Computed values

[PBEsol ΔSCF on r2SCAN+rVV10 geometries] α-cristobalite SiO2(101) with 4.9 Q³ silanols/nm², N atom (in C4H12NOSi; bonded to 2 C and Si; accepting an H bond from O) of the adsorbed product of the step O-SiH2(NEt2)* + N2O → O-SiH(NEt2)(OH)* + N2 (earlier: SiH2(NEt2)2 binds at O-H and loses NEt2 as HNEt2), adsorbate coverage of 0.61 per nm² (remark: its lab check passed, but had no case like this; the product may have lower forms): core-level N 1s binding energy (from the vacuum level of the adsorbate-free surface, calibrated to one measured line) = 404.15 eV
[RPBE//rev-vdW-DF2] the reaction CHCHC* → CHCC* + H* on N-terminated ε-TaN(10-11) (remark: a much lower path may exist): activation barrier from the adsorbed reactant = 1.66 eV
[r2SCAN] baddeleyite-type HfO2, interstitial hydrogen paired with a zirconium-for-hafnium substitution, charge +1, C1 symmetry, local vibrational mode: the highest of 2, mainly a stretch of O-H (remark: the neighbours' giving way would lower it by roughly 2%): anharmonic fundamental wavenumber (along this mode alone) = 3293 cm-1, anharmonic first-overtone wavenumber = 6381 cm-1, anharmonic fundamental wavenumber (with D in place of H) = 2434 cm-1, anharmonic H/D wavenumber ratio = 1.353, anharmonic change of the wavenumber (from the harmonic one) = -5.6 %
[transition-state theory on rev-vdW-DF2//r2SCAN+rVV10] bare Mo(110), Mo(CO)6 adsorbed on a full inhibitor layer of pyridine (bound by pyridine → C5H4N* + ½ H2; 4.6 per nm²), 1.54 nm² cell, gas at 10 Pa (remark: not checked against measurements; with estimated vibrations): log10 of the equilibrium fractional coverage by the intact molecule, ignoring reactions (250 °C) = -10.0
[r2SCAN-D4//ωB97X-D3(BJ)] the gas-phase ion-pair formation e⁻ + GaCl2(NSi2H6) → GaCl(NSi2H6)⁺ + Cl⁻ + e⁻ (remark: not checked against measurements): thermochemical threshold energy at 0 K = 8.06 eV
[r2SCAN-D4//ωB97X-D3(BJ)] gas-phase dissociative ionization e⁻ + GaMe(NHtBu) → Ga(NHtBu)⁺ + CH3 + 2 e⁻ (remark: not checked against measurements): thermochemical threshold energy at 0 K = 8.70 eV
[PW6B95-D3(BJ)//ωB97X-D3(BJ)] the reactant complex of the gas-phase oxidative addition Ni(CO)3 + H2O → NiH(OH)(CO)3, singlet (remark: not checked against measurements): enthalpy at 298 K relative to the separated reactants = -12.9 kJ/mol
[RPBE//rev-vdW-DF2] CH3 adlayer on the Ru/Si-terminated RuSi(110) surface (CsCl structure), 0.97 nm² of surface per periodic cell (remark: not checked against measurements; the surface itself rearranges; at best metastable in rev-vdW-DF2; a forced packing, past saturation): mean adsorption energy per adsorbate (negative if bound) (13.4 per nm²) = -0.23 eV
[r2SCAN+rVV10] Si36O75H6 model of amorphous SiO2 with a 1:6 OH-to-Si ratio, one NH3 molecule, at one cell's limiting aperture, a ring window of 10 Si and 10 O atoms, centered 2.21 Å from the closest atom of the undeformed glass, nearest contact H–O 2.02 Å (remark: not checked against measurements; the glass is a bond-switching model; a lower path may be missing): barrier to permeation (highest point of the easiest path through the glass, relative to the free gas) = 0.33 eV, barrier to diffusion (highest point of the easiest path through the glass, relative to the lowest site) = 1.25 eV, zero-point correction to the barrier to permeation = 0.12 eV
[rev-vdW-DF2] a single Au adatom on bare GaN(10-10) (remark: the same calculation in r2SCAN+rVV10 missed its lab check on metal adatoms): adsorption energy from the free atom (negative if bound) = -1.998 eV
[transition-state theory on rev-vdW-DF2//r2SCAN+rVV10] bare Cu(111), reaction RuO4 → RuO3* + O* at a full inhibitor layer of benzotriazole (bound by benzotriazole → C6H4N3* + ½ H2; 4.7 per nm²), 1.48 nm² cell, gas at 10 Pa (remark: not checked against measurements; from a constrained structure, not a true saddle; the adsorbed precursor is ionized, so this holds only at about one per cell; the inhibitors move aside, over an unknown barrier; the rate leaves out the wait in a deeper state, so may be far too fast; the top may be a constrained point on the way into the layer; with estimated vibrations): log10 of the net rate per site in s⁻¹, ignoring competing reactions (150 °C) = -13.2, log10 of the net rate per site in s⁻¹, ignoring competing reactions (250 °C) = -10.6, log10 of the net rate per site in s⁻¹, ignoring competing reactions (350 °C) = -8.7
[transition-state theory on ωB97M-V//PBE0-D3(BJ)] gas-phase reaction GeMe3(iBu) → GeHMe3 + Me2C=CH2 (remark: not checked against measurements): log10 of the high-pressure rate constant in s⁻¹ (200 °C) = -26.7, log10 of the high-pressure rate constant in s⁻¹ (300 °C) = -19.7, log10 of the high-pressure rate constant in s⁻¹ (400 °C) = -14.8
[r2SCAN+rVV10 with HSE06 band edges] wurtzite CdS, carbon-for-sulfur substitution, chemical potentials referenced to the elemental phases (remark: not checked against measurements): formation energy with Fermi level in mid gap = 6.55 eV, most stable charge with Fermi level in mid gap = 0.00 e
[LAK on r2SCAN geometries] amorphous InZnO_x (In/Zn = 2/1), metal with a share of the trapped electrons at interstitial H (charge -1; with two electrons trapped on metals) (remark: such values missed their lab check, which had only other elements; a learned potential made the glass; most sites may ionize in a larger cell; some sites aren't minima in HSE06; most sites include a lasting rearrangement of the glass; most sites are probably less stable than at charge +1): size of the quadrupole coupling C_Q of ¹¹⁵In (mean over 13 sites where that is In) = 229 MHz, size of the quadrupole coupling C_Q of ¹¹⁵In (lowest of 13 sites where that is In) = 92 MHz, size of the quadrupole coupling C_Q of ¹¹⁵In (highest of 13 sites where that is In) = 442 MHz, scatter (1σ) of the size of the quadrupole coupling C_Q of ¹¹⁵In (over 13 sites where that is In) = 105 MHz, size of the quadrupole coupling C_Q of ¹¹⁵In (mean over the 3 sites where it's bonded to 3 O) = 251 MHz, size of the quadrupole coupling C_Q of ¹¹⁵In (mean over the 6 sites where it's bonded to 4 O) = 279 MHz
[TASK on r2SCAN geometries] Bi-doped Ge (Fd-3m, 2.0×10²⁰ cm⁻³, 0.463 at.% substitutional Bi), periodically doped with neutral impurities, r2SCAN cell parameters from before doping, excluding SOC, CB edge read at the L point (remark: not checked against measurements): shift on doping of the lowest level into which the conduction band edge splits = -0.111 eV, spectral weight of the lowest level into which the conduction band edge splits = 23 %, shift on doping of the second-lowest level into which the conduction band edge splits = -0.015 eV, spectral weight of the second-lowest level into which the conduction band edge splits = 75 %
[r2SCAN ΔSCF on r2SCAN+rVV10 geometries] bare monoclinic ZrO2(-111), surface Zr atom (bonded to 7 O, and to F of the adsorbate; 1.6 Å below the adsorbate-free surface's top heavy atom) beside reacted SiF4 (split into F3Si (on O and Zr) and F (on Zr)), coverage 0.75 per nm² (remark: its lab check passed, but had no case like this; other products may be lower; less sure for a transition metal in a compound): core-level Zr 3d5/2 binding-energy shift (relative to the substrate's own line) = 0.26 eV, initial-state part of the Zr 3d5/2 shift (relative to the substrate's own line) = 0.18 eV, final-state (screening) part of the Zr 3d5/2 shift (relative to the substrate's own line) = 0.08 eV
[optB88-vdW//r2SCAN+rVV10] amorphous Al2O3 with 7.2 OH per nm², MoO2Cl2 adsorbed on a full inhibitor layer of butylphosphonic acid (bound by BuPO3H2 + OH* → PC4H10O3* + H2O; 5.4 per nm²), less one molecule per cell,, 1.11 nm² cell (remark: not checked against measurements; includes a rearrangement of the surface; one patch of a glass that a learned potential made; the reference layer relaxed to a lower form; the slab has a lower form): molecular adsorption energy (negative if bound) = -1.22 eV
[r2SCAN] non-crystalline In–Ga–Zn oxide with [In]:[Ga]:[Zn] = 2:1:2, O atom (bonded to 2 In and 1 Ga; 3.15 Å from the defect) at an O vacancy (charge +2; the missing O was bonded to 2 In, 1 Ga and 1 Zn; nearest metals Zn at 2.0 Å, Ga at 2.4 Å, In at 2.4 Å, In at 2.4 Å and Zn at 3.2 Å) (remark: not checked against measurements; a learned potential made the glass; includes a lasting rearrangement of the glass; without the cell's charged background, about 0.2 eV higher per unit of positive charge; with the core hole its sign may differ): initial-state O 1s binding-energy shift (relative to its element's mean in the defect-free film) = -0.16 eV, initial-state O 1s binding-energy shift (relative to the same atom without the defect) = 0.30 eV
[HSE06-D3(BJ)//r2SCAN+rVV10] amorphous HfOF2, reaction Hf(CH3)* + F* + Al(CH3)3(g) → Hf(CH3)2* + AlF(CH3)2(g) at a top Hf atom (originally bonded to 6 F), simulation cell with a 1.39 nm² cross-section parallel to the surface (remark: not checked against measurements; one site of one small amorphous model): reaction energy of the ligand's uptake = 0.46 eV
[r2SCAN+rVV10] Sb on Ge's site in free-standing monolayer GeS (puckered) (remark: not checked against measurements): formation energy when neutral (from solid Sb and diamond-structure Ge) = 1.10 eV
[dielectric-dependent range-separated hybrid r2SCAN] 1T-HfS2 (monolayer, free-standing), defect: V_Hf (remark: one charge is never the lowest in HSE06 (negative U); such values missed their lab check): transition level above valence band (+1/0) = 0.45 eV, transition level below conduction band (+1/0) = 2.61 eV, transition level relative to the vacuum level (+1/0) = -7.05 eV, transition level above valence band (0/-1) = 2.21 eV, transition level below conduction band (0/-1) = 0.85 eV, transition level relative to the vacuum level (0/-1) = -5.29 eV
[rev-vdW-DF2] a vacancy of Se beside a vacancy of Se across the layer in free-standing monolayer 1T-HfSe2 (remark: depends on the cell's size; not checked against measurements): binding energy (positive if they attract) (between neutral defects) = -0.68 eV
[HISS] C dangling bond (three Si back bonds) near the interface of SiO2 with the polar faces of 4H-SiC, 0.8 Å into the 4H-SiC from interface 2, the C face, (000-1), of 4H-SiC against SiO2, total charge +1, reaction: C-H + H in a bond of the channel → bare C + H2 (remark: one path at one site in one model; an end point may not be fully relaxed; more than one step, with one saddle converged; the same calculation in HSE06 missed its lab check): reverse barrier = 0.40 eV
[PBE0-D3(BJ)//ωB97X-D3(BJ)] gas-phase dissociative electron attachment e⁻ + aniline → Ph⁻ + NH2 (remark: not checked against measurements): thermochemical threshold energy at 0 K = 3.48 eV
[DD-PBE0] N_O in amorphous In-Ga-Zn-O (In:Ga:Zn = 2:1:3), O site originally coordinated by three In (2.10, 2.10, 2.26 Å) and one Zn (2.17 Å) (remark: a learned potential made the glass; not checked against measurements, and a related check on crystals missed; a single hole may be bound too weakly; one site in one model): transition level below conduction band (+1/0) = 0.86 eV, transition level below conduction band (0/-1) = 0.81 eV, transition level above valence band (+1/0) = 2.19 eV, transition level above valence band (0/-1) = 2.24 eV
[r2SCAN] non-crystalline In–Ga–Zn oxide with [In]:[Ga]:[Zn] = 1:1:4, O atom (bonded to 1 In, 1 Ga and 2 Zn; to 1 In, 1 Ga and 1 Zn without the defect; 2.77 Å from the defect) at an O vacancy holding two H (charge +2; as one H on metal and a hydroxyl; the missing O was bonded to 1 In and 3 Zn; nearest metals Zn at 1.9 Å, Zn at 2.0 Å, Zn at 2.4 Å, In at 2.6 Å and Ga at 3.1 Å) (remark: not checked against measurements; a learned potential made the glass; without the cell's charged background, about 0.2 eV higher per unit of positive charge; with the core hole its sign may differ): initial-state O 1s binding-energy shift (relative to its element's mean in the defect-free film) = 0.84 eV, initial-state O 1s binding-energy shift (relative to the same atom without the defect) = 0.87 eV
[r2SCAN on r2SCAN+rVV10 geometries] MgO(111) after surface hydroxylation, with 13.1 OH/nm² in bridging positions, surface Mg atom (bonded to 5 O, and to F of the adsorbate; 1.1 Å below the adsorbate-free surface's top heavy atom; one of 3 alike) beside reacted HF (split into F (on Mg) and H2O (with OH from the slab, with no bond to the surface)), adsorbate coverage of 1.09 per nm² (remark: other products may be lower): Bader charge of Mg (ground state) = 1.67 e, Bader charge of Mg (with the core hole, counting its charge) = 2.32 e, range of the initial-state Mg 2p3/2 shifts over the like atoms (highest less lowest) = 0.06 eV
[a collision-limit estimate on r2SCAN-D4//PBE0-D3(BJ)] gas-phase reaction Pb(OH)4 → Pb(OH)3 + OH (remark: not checked against measurements): log10 of an upper bound on the high-pressure rate constant in s⁻¹ (200 °C) = -6.5, log10 of an upper bound on the high-pressure rate constant in s⁻¹ (300 °C) = -2.2, log10 of an upper bound on the high-pressure rate constant in s⁻¹ (400 °C) = 0.8
[LAK on r2SCAN geometries] non-crystalline In–Ga–Zn oxide with [In]:[Ga]:[Zn] = 2:3:1, O atom (bonded to 2 Ga and 1 Zn; 3.43 Å from the defect) at interstitial H (charge -1; as H on metal; nearest metals Ga at 1.5 Å, Ga at 1.9 Å, Ga at 3.1 Å, Ga at 3.6 Å and In at 3.8 Å) (remark: such values missed their lab check; a learned potential made the glass; usually not the lowest form at this charge; includes a lasting rearrangement of the glass): quadrupole coupling C_Q of ¹⁷O = 4.53 MHz
[B2GP-PLYP-D3(BJ)//ωB97X-D3(BJ)] InCl2⁻ formation through loss of neutral PH3 in DEA to gaseous InCl2(PH3) (remark: not checked against measurements): thermochemical threshold energy at 0 K = -2.85 eV
[r2SCAN-D4/SMD//B3LYP-D4 with no outer waters and a literature proton hydration energy] [BiCl(H2O)7]²⁺ = [BiCl(OH)(H2O)4]⁺ + 2 H2O + H⁺ (aqueous) (remark: the same calculation in ωB97M-V/SMD missed its lab check; the method's mean absolute error on like measurements is 4.0 log units): pKa at 25 °C = 0.6
[r2SCAN ΔSCF on HSE06 geometries] amorphous HfO2 with an amorphous La2O3 overlayer, O atom (bonded to 4 Hf at 2.10 to 2.32 Å; 3.6 Å into the amorphous HfO2 from the interface) in a stack (remark: atoms' shifts narrowly missed their lab check; one small model of the interface; includes this model's interface dipole): core-level O 1s binding-energy shift (relative to the mean line inside the amorphous La2O3) = 1.84 eV